The (100) surface of K-In-Ga compound KIn2Ga2 [I4/mmm, no. 139] (11.5 Å thick) was studied in DFT-PBE (remark: doubtful: it includes the strain energy of another functional's geometry), where its surface energy equals 0.4 J/m². the beta-InGaO3(001) surface (11.8 Å thick) was studied in PBEsol+D3 (remark: doubtful: it includes the strain energy of another functional's geometry), where its surface energy equals 1.7 J/m².